Computed values

formula  functional  electron barrier from the first layer into the second [eV]  hole barrier from the first layer into the second [eV]  calculated first layer's gap [eV]  calculated second layer's gap [eV]
In0.5625Ga0.4375As/In0.75Al0.0625Ga0.1875As heterojunction on a (001) In0.625Al0.375As substrate  HSE06 + spin-orbit coupling  -0.0110  0.0165  0.540  0.546